DFT results

Task: estimate the DFT (r2SCAN) result for an O atom (bonded to 2 In and 1 Ga; 2.54 Å from the defect) at an O vacancy (charge +2; the missing O was bonded to 3 In; nearest metals In at 2.1 Å, In at 2.4 Å, In at 2.5 Å, Ga at 3.1 Å and Zn at 3.5 Å) in amorphous 5:1:3 indium-gallium-zinc oxide (remark: not checked against measurements; a learned potential made the glass; without the cell's charged background, about 0.2 eV higher per unit of positive charge; with the core hole its sign may differ).
Answer: initial-state O 1s binding-energy shift (relative to its element's mean in the defect-free film) 0.02 eV and initial-state O 1s binding-energy shift (relative to the same atom without the defect) 0.38 eV

Q: What does ωB97X-D3(BJ) give for gaseous GeH2(C2H4)⁺ (doublet, cation of: (ethylene)dihydridogermanium)?
A: The Ge-H distance (center to ligand) is 1.510 Å, the shortest Ge-C distance (center to ligand) is 2.080 Å, the longest Ge-C distance (center to ligand) is 2.086 Å, the C2H4-Ge-H angle is 116 degrees and the H-Ge-H angle is 127 degrees.

Task: estimate the harmonic transition-state theory on rev-vdW-DF2 result for the reaction Mo((CH3)3CN)2(CH3NCH2)(N(CH3)2)* → Mo((CH3)3CN)2(N(CH3)2)* + CH3NCH2* on Mo(111) (remark: this method missed its lab check on barriers; the barrier may be too low, as DFT didn't follow the whole path).
Answer: log10 of the forward rate constant in s⁻¹ (200 °C) 10.7, log10 of the forward rate constant in s⁻¹ (300 °C) 11.0, log10 of the forward rate constant in s⁻¹ (400 °C) 11.2 and log10 of the backward rate constant in s⁻¹ (300 °C, per site at unit coverages) -1.1

Q: What does r2SCAN+rVV10 give for wz-Ga0.75Sc0.25N with a cation-site In concentration of 4.17% (stress-free, one quasi-random Ga34Sc12In2N48 cell, single domain)?
A: The clamped-ion piezoelectric constant e33 is -0.87 C/m², the internal-strain part of the piezoelectric constant e33 is 2.40 C/m² and the clamped-ion elastic constant C33 is 377 GPa.

Task: estimate the hybrid DFT (HSE06) result for near-interfacial H_i defect in an a-HfO2/a-Al2O3 stack (0.3 Å into the amorphous Al2O3 from interface 2, bonded to 1 O at charge +1, bonded to 2 Hf at charge -1, Fermi level at the VBM of amorphous HfO2, against H2 molecules) (remark: one site in one model; its depth differs with its charge; not checked against measurements).
Answer: formation energy (charge +1) -2.75 eV

Task: estimate the r2SCAN+rVV10 result for a vacuum-separated ZrO2 (112) slab containing 4 cation planes and constructed from the tetragonal structure (space group P42/nmc) (indexed on a 3.6 × 3.6 × 5.2 Å cell, bare) (remark: not checked against measurements).
Answer: energy of the crystal that it was cut from relative to the bulk monoclinic (P21/c) phase 60.9 meV per cation

Task: estimate the DFT (r2SCAN) result for chlorine incorporated on the ruthenium sublattice in Ru₂Si (space group No. 62) (Ru (4c), 1NN: Si, 2.45 Å).
Answer: relaxation volume (192-site supercell) 6.5 Å³, distance from the defect atom to the nearest Ru atom 2.25 Å, displacement of the Cl defect atom from the center of its site 0.63 Å and Bader charge of the Cl defect atom -0.53 e

Q: What does r2SCAN+rVV10 + transition-state theory with a kT/h prefactor give for a Si-centred dangling bond with C₃ back-bonds near the nitrogen-incorporated SiO2/4H-SiC polar-face interfaces (0.7 Å into the 4H-SiC from interface 1, the Si face, (0001), of 4H-SiC against nitrided SiO2, total charge 0, reaction: Si• + HF → Si-F + H) (remark: one path at one site in one model; the products have a lower arrangement; not checked against measurements)?
A: The log10 of the zero-point-corrected reverse rate per second (at 125 °C) is -0.4 and the log10 of the zero-point-corrected reverse rate per second (at 400 °C) is 5.3.